rev-vdW-DF2 gives the CH2CNCH/Ir(111) adsorption system (remark: this method missed its lab check) a formation energy E_f with respect to gaseous CH4, NH3 and H2 of 3.52 eV.

rev-vdW-DF2 gives cyclo[C(CH(CH3)2)CHCHC(CH2)CHCH] adsorbed on Ru(0001) (remark: this method missed its lab check) a formation energy w.r.t. CH4(g) + H2(g) of 5.91 eV.

optB88-vdW//rev-vdW-DF2 gives CH2C(CH2)NCHC* on the Ni-terminated δ-Ni2Si(100) surface (axes b < a < c) (remark: the same calculation in rev-vdW-DF2 missed its lab check; the surface itself rearranges) a formation energy E_f with respect to gaseous CH4, NH3 and H2 of 6.14 eV.

r2SCAN+rVV10//rev-vdW-DF2 gives CH2CHCCH2 adsorbed on Rh(111) (remark: the same calculation in rev-vdW-DF2 missed its lab check; the slab's lower magnetic state isn't used) a formation energy w.r.t. CH4(g) + H2(g) of 3.19 eV.

HSE06 predicts that the molecular N2 interstitial defect in amorphous InZnO (In/Zn = 1/3) (mean for sites next to voids, Fermi energy at the conduction band edge, with respect to gaseous N2) (remark: a learned potential made the glass; not checked against measurements; without dispersion) has an E_f (q = 0) of 1.97 eV.

RPBE//rev-vdW-DF2 gives Co(CO)3(ads) on CoSi2(110) with Co/Si termination (remark: the same calculation in rev-vdW-DF2 missed its lab check) a formation energy ΔEf with respect to solid cobalt and gaseous CH4, H2O and H2 of 4.67 eV.

HSE06 predicts that near-interfacial oxygen vacancy in the Si4O5N2/Si(001) system (0.6 Å into the Si from interface 2, at a site bonded to 2 Si, Fermi level at the VBM of Si, against O2 molecules) (remark: one site in one model; a nearby site is lower; a lower state of another sort isn't counted; not checked against measurements) has an E_f (q = 0) of 4.08 eV.

r²SCAN gives a peroxide defect formed by hole self-trapping (charge state +2) in amorphous In-Ga-Zn-O (In:Ga:Zn = 5:1:3) (on atoms within a few Å of an O site at the top of the valence band, originally bonded to Zn at 1.95 Å, Zn at 2.05 Å, In at 2.15 Å, In at 2.19 Å, Fermi level at the conduction band minimum, against the perfect film) (remark: a learned potential made the glass; not checked against measurements, and a related check on crystals missed; one site in one model; the holes would rather be in the valence band) an E_f (q = +2) of 2.62 eV.

optB88-vdW//rev-vdW-DF2 gives the adsorbed Ta(HCl)N species on the N-terminated (10-11) facet of ε-phase TaN (remark: the same calculation in rev-vdW-DF2 missed its lab check; some starts fell apart, so it may be short-lived) a formation energy ΔEf with respect to solid tantalum and gaseous HCl, NH3 and H2 of -1.16 eV.

RPBE//rev-vdW-DF2 predicts that surface-bound SiBr2N(CH3)2 on (210)-oriented HfSi (silicon termination, axial lengths b < c < a) (remark: the same calculation in rev-vdW-DF2 missed its lab check; a bond is so stretched that an adsorbate may be little more than its pieces; some starts fell apart, so it may be short-lived) has an E_f vs. CH4(g), NH3(g), SiH4(g), HBr(g) and H2(g) of 0.43 eV.

HSE06 (relaxed in HSE06) predicts that an intact O2 molecule in the interstitial space of amorphous In–Ga–Zn oxide (In/Ga/Zn = 4/2/3) (void-edge site that at charge 0 holds end-on triplet O2, distal O not bonded to a metal, proximal O 2.59 Å from In, EF at the conduction band bottom, measured against gas-phase O2) (remark: a learned potential made the glass; not checked against measurements, and a related check on crystals missed; without dispersion; one site in one model) has an E_f (q = 0) of 1.09 eV and an E_f (q = -2) of -0.21 eV.

optB88-vdW//rev-vdW-DF2 gives SiClCH3 adsorbed on Si-terminated ZrSi2(021) (axes c < a < b) (remark: the same calculation in rev-vdW-DF2 missed its lab check) a formation energy ΔEf with respect to gaseous CH4, SiH4, HCl and H2 of -1.50 eV.

r²SCAN predicts that a Si vacancy near the interface of HfO2/SiO2 on Si0.75Ge0.25(001) strained to Si (1.7 Å into the Si0.75Ge0.25 from interface 1, the upper (001) face of Si0.75Ge0.25 against SiO2, at a site bonded to 1 Ge + 3 Si, Fermi level at the VBM of Si0.75Ge0.25, against Si) (remark: one site in one model; a nearby site is lower; a lower state of another sort isn't counted; includes a wider rearrangement of the stack; not checked against measurements) has an E_f (q = 0) of 3.16 eV.

HSE06 (relaxed in HSE06) gives a substitutional fluorine impurity (F_O) in low-density (5.53 g cm⁻³) amorphous InGaZnO4 (O site coordinated by one Ga (1.86 Å), one Zn (1.94 Å) and two In (2.32, 2.40 Å) in the pristine host, Fermi level at CBM, relative to ½F2 and ½O2) (remark: a learned potential made the glass; not checked against measurements; one site in one model) an E_f (q = +1) of -0.70 eV and an E_f (q = -1) of 0.25 eV.

rev-vdW-DF2 gives CCHCHCHCC adsorbed on Cu(111) (remark: this method missed its lab check) a formation energy w.r.t. CH4(g) + H2(g) of 9.45 eV.

RPBE//rev-vdW-DF2 gives cyclo[CH(SiH2)CHCHCHCH] adsorbed on Mo/Si-terminated tetragonal MoSi2(110) (remark: the same calculation in rev-vdW-DF2 missed its lab check) a formation energy E_f with respect to gaseous SiH4, CH4 and H2 of 5.98 eV.

HISS predicts that fluorine substituting for oxygen in amorphous indium gallium zinc oxide (In:Ga:Zn = 3:2:1) (O site coordinated by one Ga (1.89 Å), one Zn (1.94 Å) and two In (2.18, 2.49 Å) in the pristine host, Fermi level at CBM, relative to ½F2 and ½O2) (remark: a learned potential made the glass; not checked against measurements; one site in one model) has an E_f (q = +1) of -0.39 eV and an E_f (q = -1) of 1.52 eV.

r²SCAN predicts that Cl_i defect in amorphous In-Ga-Zn oxide, cation ratio In:Ga:Zn = 2:2:1 (at a site where it rests at charge -1 as a chloride ion, with Cl bonded to Ga at 2.49 Å, In at 2.67 Å, In at 2.82 Å, In at 2.83 Å, Fermi level at the conduction band minimum, against ½Cl2) (remark: a learned potential made the glass; not checked against measurements; one site in one model) has an E_f (q = -1) of -1.43 eV.

r²SCAN gives nitrogen substituting for oxygen in amorphous indium gallium zinc oxide (In:Ga:Zn = 1:1:2) (O site, original bond lengths Zn–O 1.98 Å, In–O 2.11 Å, Zn–O 2.13 Å, In–O 2.21 Å, EF at the CBM, referenced to ½N2 and ½O2) (remark: a learned potential made the glass; not checked against measurements, and a related check on crystals missed; a single hole may be bound too weakly; one site in one model) an E_f (q = 0) of 4.59 eV.

r²SCAN gives the Cl-for-O substitution in amorphous In-Zn oxide with 5 In to every 1 Zn (O site with Zn–O = 1.93 Å and In–O = 2.10, 2.14 Å before defect formation, EF = E_CBM, chemical potentials from ½Cl2 and ½O2) (remark: a learned potential made the glass; not checked against measurements; one site in one model) an E_f (q = +1) of 0.25 eV.

HSE06 predicts that interstitial H in amorphous Ga-Zn oxide (Ga:Zn = 1:5) (mean over 4 sites with 3 Zn around the site, Fermi level at the conduction band minimum, against ½H2) (remark: a learned potential made the glass; not checked against measurements) has a formation energy E_form at net charge -1, using only hydride-type structures at net charge -1 of 0.57 eV.

HSE06 (relaxed in HSE06) gives a peroxo defect of charge +2 arising from hole self-trapping in noncrystalline Ga-Zn oxide (Ga:Zn molar ratio 1:2) (location: within a few Å of O (VBM site), original bonds: Zn 1.86 Å, Zn 1.87 Å, Zn 1.87 Å, Fermi level: CBM, reference: defect-free film) (remark: a learned potential made the glass; not checked against measurements, and a related check on crystals missed; one site in one model; the holes would rather be in the valence band) an E_f (q = +2) of 4.92 eV.

RPBE//rev-vdW-DF2 predicts that NH on Si-terminated Mo3Si(110) (remark: the same calculation in rev-vdW-DF2 missed its lab check) has a formation energy w.r.t. NH3(g) + H2(g) of 0.12 eV.

rev-vdW-DF2 predicts that the W(C2H4)F5/W(110) adsorption system (remark: this method missed its lab check; a bond is so stretched that an adsorbate may be little more than its pieces) has a formation energy ΔEf with respect to solid tungsten and gaseous CH4, HF and H2 of -3.07 eV.